First-principles data

Formula; Symmetry; System; Functional; Result; lab value
intermetallic ZnPb2; I4/mcm, #140; -; DFT-PBE; "ρ 10.04 g/cm3; mean nearest-neighbour (NN) spacing 3.035 Å; lattice parameter a 7.534 Å; c 5.593 Å; average Pb-site bond length (15 nearest neighbors) 3.574 Å"; -
post-perovskite sodium magnesium trifluoride; -; started as Cmcm; DFT (r2SCAN); "ρ 3.177 g/cm3; mean nearest-neighbour (NN) spacing 2.043 Å; lattice parameter a 2.987 Å; b lattice parameter 9.966 Å; c 7.326 Å; shortest interatomic distance involving Mg 1.966 Å"; NaMgF3 (neighborite, perovskite type, Pcmn, Pnma): density = 3.058 g/cm³ (X-ray density)
AlInO3 (aluminum indium oxide); R-3c, #167; -; DFT-PBE; "ρ 6.137 g/cm3; mean nearest-neighbour (NN) spacing 1.963 Å; lattice parameter a 5.228 Å; c 13.02 Å; average Al-site bond length (6 nearest neighbors) 1.932 Å"; -
PbSrSn2O6 (lead strontium tin oxide); P4/mmm, #123; -; DFT-PBE; "ρ 7.463 g/cm3; mean nearest-neighbour (NN) spacing 2.227 Å; lattice parameter a 4.119 Å; c 8.239 Å; average Pb-site bond length (12 nearest neighbors) 2.931 Å"; -
Ce2CoO4; I4/mmm; -; DFT-PBE; "ρ 7.494 g/cm3; mean nearest-neighbour (NN) spacing 2.094 Å; lattice parameter a 3.818 Å; c 12.26 Å; average Ce-site bond length (9 nearest neighbors) 2.600 Å"; -
TiTaAlC (titanium tantalum aluminum carbide); P-6m2, #187; -; DFT-PBEsol; "ρ 8.032 g/cm3; mean nearest-neighbour (NN) spacing 2.301 Å; lattice parameter a 3.046 Å; c 13.78 Å; average Ta-site bond length (3 nearest neighbors) 2.172 Å"; -
tantalum monoarsenide; Fm-3m, #225; -; DFT-PBE; "ρ 11.61 g/cm3; mean nearest-neighbour (NN) spacing 2.635 Å; lattice parameter a 5.270 Å; shortest interatomic distance involving Ta 2.635 Å"; -
CrCdSTe; P3m1; -; DFT-PBEsol; "ρ 6.382 g/cm3; mean nearest-neighbour (NN) spacing 2.634 Å; lattice parameter a 3.811 Å; c 6.703 Å; average Cd-site bond length (7 nearest neighbors) 2.959 Å"; -